According to r²SCAN+U, neodymium ferrite (NdFeO3) (Pnma) has a vibrational Helmholtz energy A_vib at 50 K of 59 meV per atom, a vibrational Helmholtz energy A_vib at 100 K of 58 meV per atom, a vibrational Helmholtz energy A_vib at 200 K of 48 meV per atom, a vibrational Helmholtz energy A_vib at 298 K of 31 meV per atom, a vibrational Helmholtz energy A_vib at 600 K of -61 meV per atom and a vibrational Helmholtz energy A_vib at 1000 K of -238 meV per atom.

At the r²SCAN+rVV10 level, Ag4TiSe4 (I-42m) (remark: has imaginary modes) shows a wavenumber of the most imaginary phonon mode of -22 1/cm, a high-frequency edge of the phonon DOS of 317 1/cm and a highest longitudinal-optic mode frequency at the Brillouin zone centre of 315 1/cm.

At the r2SCAN level, Ca2LaTaN4 (Pmn21) shows an average LO phonon energy of 61 meV.

According to PBEsol + spin-orbit coupling, Ta3W (P4/mmm) has a relative increase in electrical resistivity with temperature at room temperature of 0.35 % per K, a 77 K resistivity of 1.8 μΩ cm, a 300 K resistivity of a 8 nm line along the most conductive of the three axes of 16 μΩ cm, an electronic mean free path λ at room temperature weighted by contribution to the current of 5.5 nm, a transport relaxation time τtr (Drude model, 300 K) of 7.1 fs and an electronic part of the thermal conductivity at room temperature derived from the electrical resistivity via the W–F law of 69 W/(m K).